| Formula | Symmetry | Method | Remark | Result |
|---|---|---|---|---|
| α-LiSiON | - | DFT-r2SCAN | signs depend on the cell's orientation | ions' part of the Pockels coefficient (r33) -1.35 pm/V; ions' part of the Pockels coefficient (r51) 0.29 pm/V; ions' part of the Pockels coefficient (r42) 0.31 pm/V; ions' part of the Pockels coefficient (r13) -0.10 pm/V; ions' part of the Pockels coefficient (r23) 0.30 pm/V |
| BaCO3 | R3m | DFT-r2SCAN | signs depend on the cell's orientation | ions' part of the Pockels coefficient (r22) -1.24 pm/V; ions' part of the Pockels coefficient (r33) 1.36 pm/V; ions' part of the Pockels coefficient (r13) -0.58 pm/V; ions' part of the Pockels coefficient (r51) -0.19 pm/V |
| Y4Al4O11 | P1 | DFT-r2SCAN | signs depend on the cell's orientation | ions' part of the Pockels coefficient (r33) 1.52 pm/V; ions' part of the Pockels coefficient (r23) -0.72 pm/V; ions' part of the Pockels coefficient (r11) 0.75 pm/V; ions' part of the Pockels coefficient (r61) -0.32 pm/V; ions' part of the Pockels coefficient (r13) -0.87 pm/V; ions' part of the Pockels coefficient (r51) 0.77 pm/V |
| Ga3VO7 | R3m | DFT-r2SCAN | signs depend on the cell's orientation | ions' part of the Pockels coefficient (r33) -2.04 pm/V; ions' part of the Pockels coefficient (r22) 0.45 pm/V; ions' part of the Pockels coefficient (r51) 0.42 pm/V; ions' part of the Pockels coefficient (r13) 0.16 pm/V |
| Sr2(NO3)(OH)3 | P-62m | DFT-r2SCAN | signs depend on the cell's orientation | ions' part of the Pockels coefficient (r11) -0.17 pm/V |
| BiCuMo2O8 | P1 | DFT-r2SCAN | signs depend on the cell's orientation | ions' part of the Pockels coefficient (r11) 9.45 pm/V; ions' part of the Pockels coefficient (r23) 8.31 pm/V; ions' part of the Pockels coefficient (r21) 6.75 pm/V; ions' part of the Pockels coefficient (r13) 5.60 pm/V; ions' part of the Pockels coefficient (r61) -2.13 pm/V; ions' part of the Pockels coefficient (r22) 3.64 pm/V |
| Bi2Te2S | R3m | r2SCAN and r2SCAN+rVV10 | signs depend on the cell's orientation | ions' part of the Pockels coefficient (r33) -7.42 pm/V; ions' part of the Pockels coefficient (r22) 4.74 pm/V; ions' part of the Pockels coefficient (r51) -0.42 pm/V; ions' part of the Pockels coefficient (r13) 0.38 pm/V |
| Ga2Se2S | Cc | DFT-r2SCAN | signs depend on the cell's orientation | ions' part of the Pockels coefficient (r33) 1.81 pm/V; ions' part of the Pockels coefficient (r13) -1.58 pm/V; ions' part of the Pockels coefficient (r51) -0.48 pm/V; ions' part of the Pockels coefficient (r23) -0.51 pm/V; ions' part of the Pockels coefficient (r42) -0.12 pm/V; ions' part of the Pockels coefficient (r11) 0.78 pm/V |
| Zr(H2PO4)(PO4)·2H2O | P21 | r2SCAN and r2SCAN+rVV10 | signs depend on the cell's orientation | ions' part of the Pockels coefficient (r43) 1.03 pm/V; ions' part of the Pockels coefficient (r22) -0.75 pm/V; ions' part of the Pockels coefficient (r52) -0.51 pm/V; ions' part of the Pockels coefficient (r32) 0.36 pm/V; ions' part of the Pockels coefficient (r12) 0.22 pm/V; ions' part of the Pockels coefficient (r61) 0.16 pm/V |
| ZnGa2Se2S2 | C2 | DFT-r2SCAN | signs depend on the cell's orientation | ions' part of the Pockels coefficient (r43) 0.46 pm/V; ions' part of the Pockels coefficient (r12) -0.31 pm/V; ions' part of the Pockels coefficient (r32) 0.24 pm/V; ions' part of the Pockels coefficient (r61) -0.17 pm/V; ions' part of the Pockels coefficient (r41) -0.10 pm/V; ions' part of the Pockels coefficient (r63) -0.07 pm/V |
| WMo3Se8 | P-6m2 | r2SCAN and r2SCAN+rVV10 | signs depend on the cell's orientation | ions' part of the Pockels coefficient (r22) -0.01 pm/V |
| Sr3GeO5 | P-43m | DFT-r2SCAN | signs depend on the cell's orientation | ions' part of the Pockels coefficient (r41) -2.09 pm/V |